Calculated properties

Task: estimate the DFT (PBEsol) result for B on the C site (BC) in Si₂CGe in P3m1 (substituted fraction x = 1/9) (remark: doubtful: it includes the strain energy of another functional's geometry).
Answer: substitution energy -1.6 eV

Q: What does PET-OMat-S (machine-learned potential) give for Ba on the Sr site (BaSr) in Sr₂TiNbO₆ in I4/m (substituted fraction x = 1/6)?
A: The substitution energy is 0.3 eV.

Q: What does PET-OMat-S (machine-learned potential) give for Cd on the In site (CdIn) in ordered In₀.₅Al₀.₅Sb in R3m (substituted fraction x = 1/7)?
A: The substitution energy is 0.4 eV.

Q: What does DFT-LDA give for Fe on the Pt site (FePt) (next to 6 Te) in PtSeTe in P3̄m1 (substituted fraction x = 1/8) (remark: doubtful: it includes the strain energy of another functional's geometry)?
A: The substitution energy is 0.8 eV.